Computed values

At the PBEsol level, Li2CuI3 (P-3m1) shows an atomic volume of 24.4 A^3/atom. According to GFN1-xTB (tight binding), monoclinic ordered In0.5Ga0.5N (Cm, #8) (-1.6% uniaxial strain along [100]) has an atomic volume of 14.8 A^3/atom. According to PBE0@PBE, monoclinic Hf1 O8 Sn3 (P2/m, #10) (+2.4% biaxial strain in the (001) plane, other dimensions held) has a calculated bandgap of 3.54 eV. According to r²SCAN, orthorhombic Co1 Mn1 Ni1 W1 (Fmmm, #69) (+0.75% biaxial strain in the (001) plane) has a DOS(E_F) of 1.057 states/eV per atom, a strain energy per atom of 2.398 meV/atom and an average in-plane stress (tensile positive) of 4.491 GPa. At the r²SCAN level, AlNbCSi (R3m) (on the lattice of VNbCSi) shows a calculated bandgap of 0.00 eV. According to r²SCAN, cubic scandia (+3.38% shear strain between [001] and [110]) (remark: doubtful) has a directional harmonic mean hole mass ⟨1/m_h*⟩⁻¹ of 1.735 m0. According to PBEsol, hexagonal Ga3 Ru2 (P63/mmc, #194) has a density of states within about 0.2 eV of the Fermi energy of 0.492 states/eV per atom, an elastic tensor component C11 of 151.0 GPa, an elastic tensor component C12 of 151.6 GPa, an elastic tensor component C13 of 143.1 GPa, an elastic tensor component C33 of 224.7 GPa and an elastic tensor component C44 of 136.9 GPa. According to PBEsol, monoclinic ordered CuS0.5Te0.5 (Cm, #8) has a density of states within about 0.4 eV of the Fermi energy of 0.721 states/eV per atom. At the SevenNet-0 (machine-learned potential) level, Mo2S3Se (P-6m2) (remark: doubtful: it includes the strain energy of another functional's geometry) shows a formation enthalpy of -0.84 eV/atom. According to SevenNet-l3i5 (machine-learned potential), Ag4As4Se7S (R3m) (remark: without LO-TO splitting) has a highest-frequency Γ mode without LO–TO splitting of 241 1/cm. According to SevenNet-0 (machine-learned potential), trigonal Al1 Ga2 P2 Sb1 (P3m1, #156) has an elastic tensor component C44 of 20.54 GPa, a ν (Hill average) of 0.335, a Vickers hardness H_V from an empirical formula of 3.649 GPa, a longitudinal sound speed in the polycrystalline material of 4.830 km/s, an aggregate shear-wave velocity V_S of 2.406 km/s and a Debye temperature Θ_D from the average sound velocity of 281.8 K. At the PBEsol level, monoclinic Ag1 Bi2 Cu1 Ni4 (Pm, #6) shows a density of states within about 0.2 eV of the Fermi energy of 0.751 states/eV per atom.